DFT results

niobium trisulphide-HP (P2_1/m, no. 11)
functional: r2SCAN+rVV10
volumetric mass density: 4.16 g/cc
E_coh: 4.97 eV atom⁻¹
D(EF): 0.114 per eV per atom
measured: NbS3 (distorted ZrSe3 type, P-1): density = 4.143 g/cm³